First-principles data

## AlGaIn₂N₃P [#8]
PET-MAD-S 1.6 (machine-learned potential) results
average volume per atom: 15.2 Å³ per atom

## ScRhNiGa [F-43m]
r²SCAN results
average volume per atom: 14.2 Å³ per atom

## ordered Hf₀.₅Zr₀.₅Mn₂ [#216], +1% [110] uniaxial strain
PBEsol+SOC results
magnetization M: 0.46 μB/atom

## TaNbRuN3 [Amm2]
vdW-DF-cx results
remark: doubtful: it includes the strain energy of another functional's geometry
E_form: -0.93 eV per atom

## In₄N₂PSb [#115]
HSE results
E_form: 0.18 eV per atom

## ordered Cd₀.₂₅Hg₀.₇₅S [#121]
r²SCAN results
volumetric mass density: 6.759 g/cm³
mean NN distance: 2.553 Å
a: 5.915 Å
c-axis length: 11.83 Å
mean Cd-site bond distance (CN = 4): 2.545 Å

## LiO₂Tl [#156]
GGA-PBEsol results
bulk modulus K: 89 GPa

## Hf₄O [#221]
MACE-MPA-0 (machine-learned potential) results
remark: without LO-TO splitting
ω_max(Γ): 367 1/cm

## CuInSc [#216]
HSE results
lowest Γ-point phonon frequency excluding acoustic modes (imaginary reported as negative): 156.0 1/cm

## BiO₅SbSi [#8]
r²SCAN results
m_h* (harmonic average over directions): 2.944 m_e
isotropic shear modulus μ (Hill approximation): 38.18 GPa
modulus of elasticity (Hill average): 98.16 GPa
highest Γ-point phonon frequency of the simulation cell: 1044 1/cm
mixing energy relative to Bi₂SiO₅ and Sb₂SiO₅ in the Cmc21 structure: 4.376 meV/atom
Poisson's ratio (Hill): 0.285

## Cs2TiI6 [Fm-3m]
GGA-PBEsol results
lowest Γ-point phonon frequency excluding acoustic modes (imaginary reported as negative): 22.30 1/cm

## CrCu₃ [#221]
WC results
electronic DOS in a window of about ±0.4 eV centered on the Fermi energy: 0.494 states/eV per atom
maximum local spin moment: 3.203 Bohr magnetons